DFT results

formula & case & theory & remark & 0 K thermochemical threshold energy [eV] \\
\hline
gas-phase dissociative ionization e⁻ + Hf(OMe)4(PMe3) → Hf(OMe)3(PMe3)⁺ + OCH3 + 2 e⁻ & - & B2GP-PLYP-D3(BJ)//ωB97X-D3(BJ) & not checked against measurements & 8.90 \\
electron-impact ion-pair formation from gas-phase Co(CF3)(CO)3 producing Co(CF3)(CO)2⁻ and CO⁺ & - & r2SCAN-D4//ωB97X-D3(BJ) & not checked against measurements; the double hybrid and the other functionals disagree; a ground state's spin is unsure & 13.12 \\
gas-phase dissociative ionization e⁻ + PtCpMe3 → PtMe3⁺ + Cp + 2 e⁻ & - & ωB97M-V//ωB97X-D3(BJ) & not checked against measurements & 9.83 \\
gas-phase dissociative electron attachment e⁻ + Y(OH)(OiPr)2 → Y(OH)(OiPr) + OiPr⁻ & - & ωB97M-V//ωB97X-D3(BJ) & not checked against measurements & 3.14 \\
gas-phase dissociative electron attachment e⁻ + ZrCl3(dmae) → ZrCl2(dmae) + Cl⁻ & dmae: 2-dimethylaminoethoxo & B2GP-PLYP-D3(BJ)//ωB97X-D3(BJ) & not checked against measurements & 1.51 \\
gas-phase dissociative ionization e⁻ + CoCp(CO)(NCMe) → CoCp(NCMe)⁺ (rearranged) + CO + 2 e⁻ & NCMe: acetonitrile & r2SCAN-D4//ωB97X-D3(BJ) & not checked against measurements; a ground state's spin is unsure & 7.64 \\
gas-phase dissociative electron attachment e⁻ + YCl2(NMe2) → YCl(NMe2) + Cl⁻ & - & B2GP-PLYP-D3(BJ)//ωB97X-D3(BJ) & not checked against measurements & 1.88 \\
gas-phase dissociative electron attachment e⁻ + NbCl4(OiPr) → NbCl3(OiPr) + Cl⁻ & - & ωB97M-V//ωB97X-D3(BJ) & not checked against measurements & -0.53 \\
the gas-phase dissociative electron attachment e⁻ + VHEt3 → VEt3⁻ (rearranged) + H & - & PBE0-D3(BJ)//ωB97X-D3(BJ) & not checked against measurements & 1.25 \\
the gas-phase ion-pair formation e⁻ + MoO2(NH2)(iPr-amd) → MoO2(NH2)⁻ + iPr-amd⁺ (rearranged) + e⁻ & iPr-amd: N,N'-diisopropylacetamidinato & PBE0-D3(BJ)//ωB97X-D3(BJ) & not checked against measurements & 7.87 \\
gas-phase ion-pair formation e⁻ + La(NMe2)2(OH) → La(NMe2)(OH)⁺ + NMe2⁻ + e⁻ & - & B2GP-PLYP-D3(BJ)//ωB97X-D3(BJ) & not checked against measurements & 7.64 \\
gas-phase dissociative electron attachment e⁻ + Mg(SiMe3)Cl → Mg(SiMe3) + Cl⁻ & - & r2SCAN-D4//ωB97X-D3(BJ) & not checked against measurements & 1.26 \\
the gas-phase ion-pair formation e⁻ + SbCl3(PMe3) → SbCl2(PMe3)⁺ + Cl⁻ + e⁻ & - & B2GP-PLYP-D3(BJ)//ωB97X-D3(BJ) & not checked against measurements & 5.61 \\
gas-phase dissociative electron attachment e⁻ + Co(CO)2(NO)(thf) → Co(CO)(NO)(thf)⁻ (as loosely held pieces) + CO & thf: tetrahydrofuran & B2GP-PLYP-D3(BJ)//ωB97X-D3(BJ) & not checked against measurements & 0.55 \\
gas-phase ion-pair formation e⁻ + BMe2(tBu) → BMe(tBu)⁺ + CH3⁻ + e⁻ & - & PBE0-D3(BJ)//ωB97X-D3(BJ) & not checked against measurements & 10.15 \\
gas-phase dissociative ionization e⁻ + TeMe(OtBu) → TeMe + OtBu⁺ (rearranged) + 2 e⁻ & - & r2SCAN-D4//ωB97X-D3(BJ) & not checked against measurements & 7.96 \\
gas-phase dissociative electron attachment e⁻ + VCp(OH) → V(OH) + Cp⁻ & - & ωB97M-V//ωB97X-D3(BJ) & not checked against measurements & 2.80 \\
the gas-phase dissociative ionization e⁻ + Co(CO)(NO)(NMe3) → Co(CO)(NO)⁺ + NMe3 + 2 e⁻ & - & PBE0-D3(BJ)//ωB97X-D3(BJ) & not checked against measurements & 8.69 \\
gas-phase dissociative electron attachment e⁻ + P(iPr)3 → P(iPr)2⁻ + iPr & - & r2SCAN-D4//ωB97X-D3(BJ) & not checked against measurements & 1.59 \\
gas-phase dissociative ionization e⁻ + Ge(OH)(iPr-amd) → Ge(iPr-amd) + OH⁺ + 2 e⁻ & iPr-amd: N,N'-diisopropylacetamidinato & ωB97M-V//ωB97X-D3(BJ) & not checked against measurements & 17.13 \\